compound  symmetry  case  theory  remark  result  measured
rutile MgF2  P42/mnm  biaxial ε_∥ = -2%, (001) plane  PBE  -  unit cell dimension a 4.590 Å; unit-cell parameter c 3.125 Å; density 3.142 g/cm^3; average distance from each atom to its closest neighbor 1.971 Å; minimum first-shell distance around Mg 1.971 Å; d_max from Mg to its first coordination shell 2.017 Å  unstrained MgF2 (P42/mnm): density 3.18 g/cm³ (Irtran 1); unstrained MgF2 (tP6, P42/mnm): a = 4.62 Å
Ga2Al2SbAs3  Cm  biaxial ε_∥ = +1.5%, (010) plane  MACE-MPA-0 (machine-learned potential)  -  mean atomic volume 25.4 Å3/atom  -
indium gallium antimonide InGa2Sb3  P63mc  -  PBE  without LO-TO splitting  ω_max(Γ) 199 cm^-1  -
ScAlN2  R-3m  -  PET-OMAD-S (machine-learned potential)  -  elastic constant C44 129.4 GPa  -
palladium nickel silicide PdNiSi2  Pmn21  biaxial ε_∥ = +1%, (010) plane  PBE  -  D(E_F) 0.330 states/eV per atom; strain energy E_s 2.226 meV per atom; average in-plane stress (tensile positive) 2.527 GPa  -
gallium sulfide GaS  -  freestanding sheet, with the lattice vectors of GaSe  PBE+D3(BJ)  without LO-TO splitting  ω_max(Γ) 334 cm^-1  -
niobium tungsten sulfide NbWS4  P-6m2  -  rVV10  -  computed band gap E_g 0.00 eV  -
hcp K  P63/mmc  -  PBE  -  elastic constant C33 7.01 GPa; elastic constant C44 1.00 GPa  -
LaGdO3  P3m1  +1% biaxial strain in the (0001) plane  PBE  -  mean atomic volume 15.7 Å3/atom  -
SbFeNi2O6  R3  +2% biaxial strain in the (0001) plane  WC  -  magnetic moment 0.50 Bohr magnetons per atom  -
NbS2Cl2  C2/m  -2.4% strain along the [100] axis, no transverse cell relaxation  LDA  doubtful  effective mass of electrons 0.67 m₀  -
ScCu2GaO4  P-3m1  -  r2SCAN  -  isotropic shear modulus μ (Hill approximation) 54.14 GPa; polycrystalline Young's modulus (Hill) 145.8 GPa; elastic constant C11 227.2 GPa; elastic constant C12 84.93 GPa; elastic constant C13 107.4 GPa  -
aluminum tantalum oxide AlTaO4  Cm  50% unlike-species pairs, Cm ordering  LDA  -  computed band gap E_g 3.39 eV  -
indium gallium aluminum antimonide InGa2Al2Sb5  Imm2  -  LDA  -  computed band gap E_g 0.17 eV  -
NbN  P63mc  -  r2SCAN  -  density of states within about 0.2 eV of the Fermi energy 0.255 states/eV per atom; avg. Fermi velocity v_F 3.239 10⁵ m/s; relative energy E_rel vs. the WC-type polymorph 432.8 meV per atom  -
BaCdAsF  P4/nmm  -  RPBE  -  mean atomic volume 25.3 Å3/atom  -